First-principles data

We ran r2SCAN on O5 Pd1 Ru1 Y1 in P2/m and found that its volumetric mass density is 6.65 g cm⁻³, its decomposition energy (negative if stable) is 114 meV per atom and its E_coh is 5.36 eV/atom.

We ran r2SCAN+rVV10 on Sc2 Se5 Si1 in Fddd and found that its volumetric mass density is 4.36 g cm⁻³, its decomposition energy (negative if stable) is 28 meV per atom and its E_coh is 4.74 eV/atom.

As measured, WO2 (P21/c) has a cohesive energy of 6.71 eV per atom (heats of formation). As measured, WO2 (δ, P21/c) has a density of 10.82 g/cm³ (theoretical (X-ray) density). We ran r2SCAN on WO2 (tungsten dioxide) in Pnma and found that its volumetric mass density is 10.95 g cm⁻³, its decomposition energy (negative if stable) is 220 meV per atom, its E_coh is 6.42 eV/atom and its density of states at the Fermi level is 0.22 per eV per atom.

When B4 La2 Mn1 Rh4 in Fmmm is calculated with r2SCAN, the volumetric mass density is 8.40 g cm⁻³, the decomposition energy (negative if stable) is 72 meV per atom, the E_coh is 5.88 eV/atom and the density of states at the Fermi level is 0.39 per eV per atom.

We ran r2SCAN on ZrO in P63/mcm (no spin) and found that its volumetric mass density is 6.97 g cm⁻³, its E_coh is 7.05 eV/atom and its density of states at the Fermi level is 0.286 per eV per atom.

When Be3 Li4 O5 in Imm2 is calculated with r2SCAN, the volumetric mass density is 2.53 g cm⁻³, the decomposition energy (negative if stable) is 44 meV per atom and the E_coh is 5.10 eV/atom.

We ran r2SCAN on InTaF3 in Cmcm and found that its volumetric mass density is 6.45 g cm⁻³, its decomposition energy (negative if stable) is 244 meV per atom, its E_coh is 4.86 eV/atom and its density of states at the Fermi level is 0.13 per eV per atom.

When Cr3 Tb3 Te4 in R-3m is calculated with r2SCAN, the volumetric mass density is 7.80 g cm⁻³, the decomposition energy (negative if stable) is 405 meV per atom and the density of states at the Fermi level is 0.47 per eV per atom.

When Ag1 Bi1 Cs2 in Cmcm is calculated with r2SCAN, the volumetric mass density is 5.44 g cm⁻³ and the E_coh is 2.06 eV/atom.

When antiperovskite Mn3InN in Pm-3m is calculated with r2SCAN, the volumetric mass density is 7.09 g cm⁻³, the decomposition energy (negative if stable) is -21 meV per atom, the E_coh is 3.71 eV/atom and the density of states at the Fermi level is 0.52 per eV per atom.

When Cs2 Se3 Sn2 in P2_13 is calculated with rev-vdW-DF2, the volumetric mass density is 4.79 g cm⁻³.

We ran r2SCAN on C1 Ca3 Se1 in Imm2 and found that its volumetric mass density is 2.58 g cm⁻³, its decomposition energy (negative if stable) is 175 meV per atom, its E_coh is 4.13 eV/atom and its density of states at the Fermi level is 0.12 per eV per atom.

When Cu4 O8 V3 in R3 is calculated with r2SCAN+U, the volumetric mass density is 5.22 g cm⁻³ and the decomposition energy (negative if stable) is 58 meV per atom.

When As2 Mn1 Zn2 in Ibam is calculated with r2SCAN, the volumetric mass density is 5.45 g cm⁻³, the decomposition energy (negative if stable) is 51 meV per atom and the E_coh is 2.62 eV/atom.

We ran r2SCAN+rVV10 on C2 Hf1 O5 in P-1 and found that its volumetric mass density is 4.64 g cm⁻³, its decomposition energy (negative if stable) is 93 meV per atom, its E_coh is 6.68 eV/atom and its density of states at the Fermi level is 0.01 per eV per atom.

When Nb4CrC4 in I4/m is calculated with PBEsol, the volumetric mass density is 7.60 g cm⁻³, the decomposition energy (negative if stable) is 79 meV per atom and the density of states at the Fermi level is 0.37 per eV per atom.

When Pd6Sn2Ge in Pnma is calculated with r2SCAN, the volumetric mass density is 10.76 g cm⁻³, the decomposition energy (negative if stable) is 45 meV per atom, the E_coh is 4.39 eV/atom and the density of states at the Fermi level is 0.38 per eV per atom.

When Co1 Cr1 P3 Pd1 Sr1 in Pc is calculated with r2SCAN, the volumetric mass density is 5.55 g cm⁻³, the decomposition energy (negative if stable) is 78 meV per atom, the E_coh is 4.19 eV/atom and the density of states at the Fermi level is 0.44 per eV per atom.

We ran r2SCAN on Au1 Ga1 Ti2 in P4/mmm and found that its volumetric mass density is 9.25 g cm⁻³, its decomposition energy (negative if stable) is -9 meV per atom, its E_coh is 4.42 eV/atom and its density of states at the Fermi level is 0.49 per eV per atom.

We ran r2SCAN on Ca1 La1 O2 in I4_1/amd and found that its volumetric mass density is 5.62 g cm⁻³, its decomposition energy (negative if stable) is 120 meV per atom, its E_coh is 5.95 eV/atom and its density of states at the Fermi level is 0.31 per eV per atom.

We ran r2SCAN on Fe5 P3 W1 in Amm2 and found that its volumetric mass density is 8.54 g cm⁻³, its E_coh is 4.87 eV/atom and its density of states at the Fermi level is 0.474 per eV per atom.

We ran r2SCAN on Al6 Be2 O11 in P-1 and found that its volumetric mass density is 3.75 g cm⁻³, its decomposition energy (negative if stable) is 79 meV per atom and its E_coh is 6.35 eV/atom.

When Ti2O3 (α-Al2O3 type, R-3c) is measured, the density is 4.578 g/cm³ (300 K, X-ray density). When Ti2O3 (titanium(III) oxide) in Cmcm is calculated with r2SCAN+U, the volumetric mass density is 4.36 g cm⁻³.

We ran r2SCAN+U on B1 Mn1 Mo1 O4 in Pnma and found that its volumetric mass density is 5.09 g cm⁻³ and its decomposition energy (negative if stable) is 23 meV per atom.

When GeBO3 in C2 is calculated with r2SCAN, the volumetric mass density is 2.81 g cm⁻³ and the E_coh is 5.71 eV/atom.

We ran r2SCAN on KLiMn5Cu2As5 in P4/nmm and found that its volumetric mass density is 5.11 g cm⁻³, its decomposition energy (negative if stable) is 41 meV per atom, its E_coh is 3.37 eV/atom and its density of states at the Fermi level is 0.29 per eV per atom.

We ran r2SCAN on Ge5 Mn3 Zn2 in Amm2 and found that its volumetric mass density is 6.29 g cm⁻³, its decomposition energy (negative if stable) is 49 meV per atom, its E_coh is 3.25 eV/atom and its density of states at the Fermi level is 0.30 per eV per atom.

When O6 V2 Zr1 in C2/c is calculated with r2SCAN+U, the volumetric mass density is 5.06 g cm⁻³ and the decomposition energy (negative if stable) is 26 meV per atom.

When Cs1 F3 Mn2 Te1 in I-4m2 is calculated with r2SCAN, the volumetric mass density is 4.93 g cm⁻³, the decomposition energy (negative if stable) is 123 meV per atom and the E_coh is 3.90 eV/atom.

When Cd1 Cu1 In1 Mg1 Se4 in I-4 is calculated with r2SCAN+rVV10, the volumetric mass density is 5.10 g cm⁻³ and the E_coh is 3.39 eV/atom.

We ran r2SCAN on Ga1 Mn2 Pd1 in I4/mmm and found that its volumetric mass density is 8.33 g cm⁻³, its decomposition energy (negative if stable) is 61 meV per atom, its E_coh is 3.69 eV/atom and its density of states at the Fermi level is 0.43 per eV per atom.

When Nb2 Te5 Zn2 in P6_3/mmc is calculated with r2SCAN+rVV10, the volumetric mass density is 6.43 g cm⁻³, the decomposition energy (negative if stable) is 234 meV per atom, the E_coh is 3.58 eV/atom and the density of states at the Fermi level is 0.36 per eV per atom.